monoclinic ordered Mg0.25Cd0.25Zn0.5O (Pm) (biaxially strained by +2% in the (010) plane) was studied in PBEsol, where its volume per atom equals 13.1 A^3/atom.